First-principles data

Crystal	Symmetry	Method	Electric field gradient Vzz at Pd [×10²¹ V/m²]	Asymmetry parameter of the electric field gradient at Pd	Magnitude of the Pd quadrupole coupling constant [MHz]	Highest zero-field quadrupole resonance frequency of the Pd nuclei [MHz]	Electric field gradient Vzz at In [×10²¹ V/m²]	Asymmetry parameter of the electric field gradient at In
Hf6PdIn2 intermetallic	P-62m	r2SCAN	19.3	0.00	309	92.6	17.1	0.00